Computed values

GaAl2N3 (gallium aluminum nitride) [P-3m1, trigonal], +1.2% [0001]/[1-100] shear strain / r2SCAN / strain energy per atom 0.690 meV per atom / shearing stress (τ) 2.106 GPa
dimagnesium carbide [Fm-3m, cubic], ε_biax = +1.5% in the (110) plane / PET-OMat-S (machine-learned potential) / strain energy per atom 3.044 meV per atom / ⟨σ∥⟩ (tension positive) 2.410 GPa
ordered Ge0.3Si0.7 [R3m, rhombohedral], ε_biax = +0.75% in the (0001) plane / Tersoff (force field) / strain energy per atom 1.480 meV per atom / ⟨σ∥⟩ (tension positive) 1.511 GPa
ordered Hg0.25Zn0.75S0.75Te0.25 [R3m, rhombohedral], +1.6% uniaxial deformation along [1-100], cell otherwise fixed / Stillinger-Weber (force field) / strain energy per atom 2.587 meV per atom / applied uniaxial stress (σ > 0 for tension) 2.231 GPa
Ba2PbSnSe3S [Pm], -1% uniaxial strain along [001] / PBEsol / strain energy per atom 0.250 meV per atom / applied uniaxial stress (σ > 0 for tension) -0.270 GPa
Pd2In3 [P-3m1], -1.2% uniaxial strain along [0001] / MACE-MPA-0 (machine-learned potential) / strain energy per atom 1.292 meV per atom / applied uniaxial stress (σ > 0 for tension) -1.718 GPa
Ga2GeTe [I-42d], +1% biaxial strain in the (001) plane / r2SCAN / strain energy per atom 1.467 meV per atom / ⟨σ∥⟩ (tension positive) 0.875 GPa
intermetallic Pd2Ag2Al [I4/mmm, tetragonal], +1.5% [100]/[001] shear strain / EAM (force field) (remark: doubtful: it relaxed to a cell whose proportions differ from the given one's by over 8%) / strain energy per atom 0.605 meV per atom / shearing stress (τ) 0.801 GPa
ordered Ba0.75Ca0.25Te [Cmmm, orthorhombic], ε_biax = -1% in the (001) plane / PET-MAD-S 1.6+D3(BJ) (machine-learned potential) / strain energy per atom 1.628 meV per atom / ⟨σ∥⟩ (tension positive) -0.670 GPa
ordered Cd0.4Zn0.6Se0.6Te0.4 [R3m, rhombohedral], ε_biax = +1% in the (11-20) plane / Stillinger-Weber (force field) / strain energy per atom 1.711 meV per atom / ⟨σ∥⟩ (tension positive) 1.013 GPa
GaAl3BAs5 [R3m, rhombohedral], ε_biax = -1.5% in the (0001) plane / PET-OMat-S (machine-learned potential) / strain energy per atom 4.861 meV per atom / ⟨σ∥⟩ (tension positive) -2.427 GPa
Ca2Cd3Se4Te [Cm], +1.5% uniaxial strain along [100] / optB88-vdW / strain energy per atom 1.298 meV per atom / applied uniaxial stress (σ > 0 for tension) 1.038 GPa
AlPbO3 (aluminum lead oxide) [P-31m, trigonal], +0.5% strain applied along the [11-20] axis / PBEsol / strain energy per atom 0.186 meV per atom / applied uniaxial stress (σ > 0 for tension) 0.796 GPa
ScTlSnBr6 (scandium thallium tin bromide) [P312, trigonal], +1.5% strain applied along the [1-100] axis / r²SCAN+rVV10 / strain energy per atom 0.177 meV per atom / applied uniaxial stress (σ > 0 for tension) 0.116 GPa
ordered Ga0.25Al0.75N [R-3m, rhombohedral], ε_biax = -2% in the (0001) plane / PET-MAD-S 1.6 (machine-learned potential) / strain energy per atom 14.50 meV per atom / ⟨σ∥⟩ (tension positive) -14.21 GPa
CaN2Cl2 [C2/m], +1.6% biaxial strain in the (001) plane / rVV10 / strain energy per atom 1.321 meV per atom / ⟨σ∥⟩ (tension positive) 0.522 GPa
LiHfIrGe (lithium hafnium iridium germanide) [F-43m, cubic], +4.5% [001]/[110] shear strain / r2SCAN / strain energy per atom 10.38 meV per atom / shearing stress (τ) 4.913 GPa
ordered ZnS0.8Te0.2 [P3m1, trigonal], -2% strain applied along the [1-100] axis / PBEsol / strain energy per atom 2.268 meV per atom / applied uniaxial stress (σ > 0 for tension) -1.702 GPa
ordered Mg0.25Hg0.25Zn0.5Se [P-4m2, tetragonal], -4.5% biaxial (001) strain at constant perpendicular cell length / PBEsol+D3(BJ) / strain energy per atom 44.01 meV per atom / ⟨σ∥⟩ (tension positive) -7.136 GPa
sulphur dioxide [P212121, orthorhombic], +4.5% [001]/[010] shear strain / PET-MAD-S 1.6+D3(BJ) (machine-learned potential) / strain energy per atom 1.104 meV per atom / shearing stress (τ) 0.441 GPa
cubic tetranickel nitride, +2.4% biaxial (001) strain at constant perpendicular cell length / MS-B86bl / strain energy per atom 14.82 meV per atom / ⟨σ∥⟩ (tension positive) 10.08 GPa
MgAg2SiTe4 [I-42m, tetragonal], ε_biax = -3% in the (100) plane / SG4 / strain energy per atom 6.533 meV per atom / ⟨σ∥⟩ (tension positive) -1.132 GPa
antiperovskite Sr3SnO [Pm-3m, cubic], +1.6% strain applied along the [001] axis / HSE06 / strain energy per atom 1.943 meV per atom / applied uniaxial stress (σ > 0 for tension) 1.480 GPa
half-Heusler TiPtGe, +1.5% strain applied along the [110] axis / mBEEF / strain energy per atom 1.677 meV per atom / applied uniaxial stress (σ > 0 for tension) 2.342 GPa
tantalum arsenide [I41md, tetragonal], +0.5% strain applied along the [001] axis / HISS / strain energy per atom 0.314 meV per atom / applied uniaxial stress (σ > 0 for tension) 1.190 GPa
Al3BP3As [Pmm2], +1% biaxial strain in the (001) plane, other dimensions held / PET-OMat-S (machine-learned potential) / strain energy per atom 2.301 meV per atom / ⟨σ∥⟩ (tension positive) 1.907 GPa
ScRhAu2 [P4/mmm], -3% uniaxial strain along [110] / HSE06 (remark: doubtful) / strain energy per atom 8.099 meV per atom
ordered Pb2CdSe2.5Te0.5 [P-3m1, trigonal], ε_biax = +1.5% in the (0001) plane / PBEsol / strain energy per atom 2.950 meV per atom / ⟨σ∥⟩ (tension positive) 1.150 GPa
ordered Cd0.25Zn0.75Se0.75Te0.25 [Pmm2, orthorhombic], -1.2% strain applied along the [010] axis / r2SCAN / strain energy per atom 0.789 meV per atom / applied uniaxial stress (σ > 0 for tension) -0.827 GPa
wurtzite GaN [P63mc], +2% biaxial strain in the (10-10) plane / r2SCAN / strain energy per atom 10.82 meV per atom / ⟨σ∥⟩ (tension positive) 7.673 GPa
anatase titanium dioxide, +3% [001]/[100] shear strain / PBEsol / strain energy per atom 1.477 meV per atom / shearing stress (τ) 1.408 GPa
SnGeSi4 [P3m1, trigonal], -0.8% strain applied along the [0001] axis / HSE06 / strain energy per atom 0.739 meV per atom / applied uniaxial stress (σ > 0 for tension) -1.313 GPa